Crystal  Symmetry  Theory  Result
Ca2Ni3Ir  #166  r2SCAN  sizes of spin moments (with spin-orbit coupling, Ni) 0.19 μB; net spin moment (with spin-orbit coupling) 0.51 μB per formula unit
Ti5VIr4  #51  r2SCAN  sizes of spin moments (with spin-orbit coupling, V) 1.49 μB
CrCuAu6  P4/mmm  r2SCAN  sizes of spin moments (with spin-orbit coupling, Cr) 3.85 μB; net spin moment (with spin-orbit coupling) 4.44 μB per formula unit
Li2UNpN4  #119  r2SCAN  sizes of spin moments (with spin-orbit coupling, Np) 2.26 μB
Fe2RhPd2Pt  #26  r2SCAN  sizes of spin moments (with spin-orbit coupling, Fe) 3.44 μB; sizes of spin moments (with spin-orbit coupling, Rh) 0.95 μB; sizes of spin moments (with spin-orbit coupling, Pd) 0.35 μB; sizes of spin moments (with spin-orbit coupling, Pt) 0.45 μB; net spin moment (with spin-orbit coupling) 8.77 μB per formula unit
NaPuO(AsO4)  #15  r2SCAN+U  sizes of spin moments (with spin-orbit coupling, Pu) 3.29 μB; net spin moment (with spin-orbit coupling) 3.84 μB per formula unit
Gd2Te3  #62  r2SCAN+rVV10  sizes of spin moments (with spin-orbit coupling, Gd) 7.04 μB
MnV2Te6  #12  r2SCAN+rVV10  sizes of spin moments (with spin-orbit coupling, Mn) 3.50 μB; sizes of spin moments (with spin-orbit coupling, V) 1.73 μB; sizes of spin moments (with spin-orbit coupling, Te) 0.14 μB
Ni4PtZn3  #51  r2SCAN  sizes of spin moments (with spin-orbit coupling, Ni) 0.14 μB; net spin moment (with spin-orbit coupling) 0.53 μB per formula unit
Ag2HgNpO6  P-1  r2SCAN  sizes of spin moments (with spin-orbit coupling, Ag) 0.19 μB
MnIr3  #25  r2SCAN  sizes of spin moments (with spin-orbit coupling, Mn) 3.55 μB
UBi  Pm-3m  r2SCAN+rVV10  sizes of spin moments (with spin-orbit coupling, U) 2.67 μB; sizes of spin moments (with spin-orbit coupling, Bi) 0.19 μB; net spin moment (with spin-orbit coupling) 3.04 μB per formula unit
PuRhIrGe2  #119  r2SCAN  sizes of spin moments (with spin-orbit coupling, Pu) 4.84 μB; net spin moment (with spin-orbit coupling) 5.20 μB per formula unit
CsLiUSe3  #63  r2SCAN+rVV10  sizes of spin moments (with spin-orbit coupling, U) 1.86 μB
PuB6  #221  r2SCAN  sizes of spin moments (with spin-orbit coupling, Pu) 4.89 μB
CrIr2  Pnma  r2SCAN  sizes of spin moments (with spin-orbit coupling, Cr) 2.06 μB
CsCo2PuCl8  #155  r2SCAN+U  sizes of spin moments (with spin-orbit coupling, Co) 2.55 μB; sizes of spin moments (with spin-orbit coupling, Pu) 4.58 μB; net spin moment (with spin-orbit coupling) 1.12 μB per formula unit
NaCuMnTe2  P3m1  r2SCAN+rVV10  sizes of spin moments (with spin-orbit coupling, Mn) 4.19 μB
NaCm(SO4)2  P-1  r2SCAN  sizes of spin moments (with spin-orbit coupling, Cm) 6.31 μB
K3Tl3MnO8  R-3m  r2SCAN  sizes of spin moments (with spin-orbit coupling, Mn) 2.61 μB
PbNpIrO6  #163  r2SCAN  sizes of spin moments (with spin-orbit coupling, Np) 1.01 μB; sizes of spin moments (with spin-orbit coupling, Ir) 0.37 μB
NiRhIrPt  #99  r2SCAN  sizes of spin moments (with spin-orbit coupling, Ni) 0.57 μB; sizes of spin moments (with spin-orbit coupling, Rh) 0.20 μB
EuHgGeSe4  #40  r2SCAN+rVV10  sizes of spin moments (with spin-orbit coupling, Eu) 6.79 μB
In7IrVO8  #216  r2SCAN  sizes of spin moments (with spin-orbit coupling, V) 0.73 μB